Computed values

Compound, Space group, System, Theory, Average volume per atom [A^3/atom]
YSc5N6, P-3m1, +1.2% biaxial strain in the (0001) plane, PET-OMAD-S (machine-learned potential), 11.9